Calculated properties

Q: What does r2SCAN+rVV10 give for a K₂MnV₂O₇(001) slab [P-42₁m]?
A: The specific surface energy is 0.44 J/m2.

Q: What does r2SCAN give for a Dy₂RhAg(110) slab [Fm-3m]?
A: The specific surface energy is 1.11 J/m2.

Task: estimate the r2SCAN result for the (01-12) surface of ZrTi4InGaC3 [R3m].
Answer: specific surface energy 1.95 J/m2

Q: What does r2SCAN+rVV10 give for a La₂RuN₃(013) slab [Immm]?
A: The specific surface energy is 1.64 J/m2.